Simulation summary

Calculations on O1 Pb2 Ti6 [P-3m1, no. 164] with DFT (r2SCAN) yield an ε′(633 nm) of 1.3 and an imaginary part of the relative permittivity at 633 nm of 18.

With DFT (r2SCAN), we obtain for Ca2 Cu3 Rh1 [R-3m, no. 166] an ε′(633 nm) of -8.4 and an imaginary part of the relative permittivity at 633 nm of 23.

With DFT (r2SCAN), we obtain for MgZr2Rh2 [Immm] an ε′(633 nm) of 1.7 and an imaginary part of the relative permittivity at 633 nm of 18.

With DFT (r2SCAN), we obtain for SrCaAg [I4mm] an ε′(633 nm) of -10 and an imaginary part of the relative permittivity at 633 nm of 5.4.

With DFT (r2SCAN), we obtain for Hf2 Mg1 Pd3 [P4/mmm, no. 123] an ε′(633 nm) of -7.3 and an imaginary part of the relative permittivity at 633 nm of 8.5.

With DFT (r2SCAN), we obtain for Au1 Ga1 Ge1 [P63mc, no. 186] an ε′(633 nm) of 9.1 and an imaginary part of the relative permittivity at 633 nm of 16.

With DFT (r2SCAN), we obtain for Pd1 Rh5 Sc6 [Immm, no. 71] an ε′(633 nm) of -5.5 and an imaginary part of the relative permittivity at 633 nm of 11.

With DFT (r2SCAN), we obtain for Nb3Mo2Ir [Cmmm] an ε′(633 nm) of -10 and an imaginary part of the relative permittivity at 633 nm of 40.

With DFT (r2SCAN), we obtain for Ce4 Rh12 Si1 [Im-3m, no. 229] an ε′(633 nm) of 8.0 and an imaginary part of the relative permittivity at 633 nm of 19.

Calculations on Fe1 Ni2 [Cmcm, no. 63] with DFT (r2SCAN) yield an ε′(633 nm) of -9.0 and an imaginary part of the relative permittivity at 633 nm of 26.

Calculations on LaRhSn [P-62m] with DFT (r2SCAN) yield an ε′(633 nm) of 10 and an imaginary part of the relative permittivity at 633 nm of 20.

With DFT (r2SCAN), we obtain for Al1 La2 Mg1 [Imm2, no. 44] an ε′(633 nm) of -9.6 and an imaginary part of the relative permittivity at 633 nm of 25.

With DFT (r2SCAN), we obtain for Y2Rh2Si3 [Cmcm] an ε′(633 nm) of -2.1 and an imaginary part of the relative permittivity at 633 nm of 16.

Calculations on In5 Ru1 Sc1 [P4/mmm, no. 123] with DFT (r2SCAN) yield an ε′(633 nm) of 3.2 and an imaginary part of the relative permittivity at 633 nm of 21.

With DFT (r2SCAN), we obtain for Cu1 Pd2 Sb1 [Fm-3m, no. 225] an ε′(633 nm) of 0.48 and an imaginary part of the relative permittivity at 633 nm of 9.0.

Calculations on CaLaZn4 [Immm] with DFT (r2SCAN) yield an ε′(633 nm) of -10 and an imaginary part of the relative permittivity at 633 nm of 10.

Calculations on Ti4CoNi [P4/mmm] with DFT (r2SCAN) yield an ε′(633 nm) of 1.8 and an imaginary part of the relative permittivity at 633 nm of 25.

Calculations on Al3 La3 Sn2 [Cmcm, no. 63] with DFT (r2SCAN) yield an ε′(633 nm) of 3.8 and an imaginary part of the relative permittivity at 633 nm of 17.

Calculations on Cu4 Sc3 Si4 [Immm, no. 71] with DFT (r2SCAN) yield an ε′(633 nm) of 0.24 and an imaginary part of the relative permittivity at 633 nm of 13.

Calculations on Ca1 In1 Sn4 [Cmmm, no. 65] with DFT (r2SCAN) yield an ε′(633 nm) of -24 and an imaginary part of the relative permittivity at 633 nm of 25.

Calculations on CrRh2O6 [P42/mnm] with DFT (r2SCAN) yield an ε′(633 nm) of 5.6 and an imaginary part of the relative permittivity at 633 nm of 3.3.

With DFT (r2SCAN), we obtain for Ga6 Ir1 Rh5 [Immm, no. 71] an ε′(633 nm) of 5.4 and an imaginary part of the relative permittivity at 633 nm of 14.

Calculations on As2 Eu1 Zn2 [P-3m1, no. 164] with DFT (r2SCAN) yield an ε′(633 nm) of 14 and an imaginary part of the relative permittivity at 633 nm of 4.2.

Calculations on Ge1 P2 Pd7 [I4/mmm, no. 139] with DFT (r2SCAN) yield an ε′(633 nm) of -5.8 and an imaginary part of the relative permittivity at 633 nm of 20.